r2SCAN run on Ge at the Σ17 (530)[001] symmetric tilt grain boundary in bcc Mo, one solute atom per 0.87 nm² (remark: this method missed its lab check) finished: segregation energy at the preferred site with respect to the substitutional position in bulk Mo (negative = exothermic) = -0.67 eV